Computed values

A Si dangling bond (backed by two Si and one Ge, a model of the Pb1 centre) near the interface of SiO2/Si0.75Ge0.25(001) interface with the Si0.75Ge0.25 strained to Si (1.0 Å into the Si0.75Ge0.25 from interface 1, total charge 0, reaction: Si-H + H2O → Si-OH + H2) was studied in RPBE + transition-state theory with a kT/h prefactor (remark: one path at one site in one model; not checked against measurements), where its log10 of the zero-point-corrected forward rate per second (at 125 °C) equals -10.4 and its log10 of the zero-point-corrected forward rate per second (at 400 °C) equals -0.6.

a Si_3≡Si• defect near the interface of the HfO2/SiO2/Si(001) stack (0.6 Å into the Si from interface 4, the lower (001) face of Si against SiO2, total charge 0, reaction: Si-H → H in one of that atom's back bonds) was studied in r2SCAN + transition-state theory with a kT/h prefactor (remark: one path at one site in one model; the same calculation in HSE06 missed its lab check), where its log10 of the zero-point-corrected forward rate per second (at 125 °C) equals -4.5, its log10 of the zero-point-corrected forward rate per second (at 400 °C) equals 2.9, its log10 of the zero-point-corrected reverse rate per second (at 125 °C) equals 10.8 and its log10 of the zero-point-corrected reverse rate per second (at 400 °C) equals 11.9.

a Ga dangling bond (two As and one O neighbours) near the interface of Al2O3 on Ga-terminated GaAs(001) (0.8 Å into the GaAs from interface 1, the upper cation-terminated (001) face of GaAs against Al2O3, total charge 0, reaction: Ga• + H2 → Ga-H + H) was studied in HSE06 + transition-state theory with a kT/h prefactor (remark: one path at one site in one model; the released atom ends up bonded, not free; not checked against measurements), where its log10 of the zero-point-corrected forward rate per second (at 125 °C) equals 5.6, its log10 of the zero-point-corrected forward rate per second (at 400 °C) equals 8.8, its log10 of the zero-point-corrected reverse rate per second (at 125 °C) equals 3.2 and its log10 of the zero-point-corrected reverse rate per second (at 400 °C) equals 7.4.

Within RPBE + transition-state theory with a kT/h prefactor, a Si dangling bond (backed by two Si and one Ge, a model of the Pb1 centre) near the interface of SiO2/Si0.5Ge0.5(001) interface with the Si0.5Ge0.5 strained to Si (1.0 Å into the Si0.5Ge0.5 from interface 1, total charge 0, reaction: Si-H → bare Si + H in a nearby bond) (remark: one path at one site in one model; the same calculation in HSE06 missed its lab check) is found to have a log10 of the zero-point-corrected forward rate per second (at 125 °C) of -16.5, a log10 of the zero-point-corrected forward rate per second (at 400 °C) of -4.3, a log10 of the zero-point-corrected reverse rate per second (at 125 °C) of 6.5 and a log10 of the zero-point-corrected reverse rate per second (at 400 °C) of 9.4.

Within HSE06 + transition-state theory with a kT/h prefactor, a C dangling bond (backed by three C, a C on a Si site of the top layer) near the interface of SiO2 on the polar faces of 4H-SiC (model 4) (0.9 Å into the 4H-SiC from interface 1, the Si face, (0001), of 4H-SiC against SiO2, total charge 0, reaction: C• + H2O → C-OH + H) (remark: one path at one site in one model; not checked against measurements) is found to have a log10 of the zero-point-corrected forward rate per second (at 125 °C) of -14.2, a log10 of the zero-point-corrected forward rate per second (at 400 °C) of -2.9, a log10 of the zero-point-corrected reverse rate per second (at 125 °C) of 1.8 and a log10 of the zero-point-corrected reverse rate per second (at 400 °C) of 6.6.

a regular silicon–oxygen bond near the interface of amorphous SiO2 deposited on amorphous InGaZnO4 (model 2) (0.8 Å into the amorphous SiO2 from interface 2, total charge 0, reaction: Si-O + H2O → Si-OH + H-O) was studied in RPBE + transition-state theory with a kT/h prefactor (remark: one path at one site in one model; an end point may not be fully relaxed; more than one step, with one saddle converged; no saddle lies above both ends; not checked against measurements), where its log10 of the zero-point-corrected forward rate per second (at 125 °C) equals 3.0 and its log10 of the zero-point-corrected forward rate per second (at 400 °C) equals 7.3.

Within HISS + transition-state theory with a kT/h prefactor, a Si dangling bond (backed by three Si, a centre of the Pb family) near the interface of (001) silicon with a Si2N2O overlayer (0.8 Å into the Si from interface 1, total charge +1, reaction: Si-H + H on an anion → bare Si + H2) (remark: one path at one site in one model; the H2 is bound to the site; the same calculation in HSE06 missed its lab check) is found to have a log10 of the zero-point-corrected forward rate per second (at 125 °C) of 6.2, a log10 of the zero-point-corrected forward rate per second (at 400 °C) of 9.2, a log10 of the zero-point-corrected reverse rate per second (at 125 °C) of 7.5 and a log10 of the zero-point-corrected reverse rate per second (at 400 °C) of 9.9.

a Si dangling bond (three O back bonds) near the SiO2/Si(110) interface (model 2) (3.5 Å into the amorphous SiO2 from interface 1, total charge 0, reaction: Si• + H2 → Si-H + H) was studied in r2SCAN+rVV10 + transition-state theory with a kT/h prefactor (remark: one path at one site in one model; the same calculation in HSE06 missed its lab check), where its log10 of the zero-point-corrected forward rate per second (at 125 °C) equals 6.0, its log10 of the zero-point-corrected forward rate per second (at 400 °C) equals 9.1, its log10 of the zero-point-corrected reverse rate per second (at 125 °C) equals 10.7 and its log10 of the zero-point-corrected reverse rate per second (at 400 °C) equals 11.9.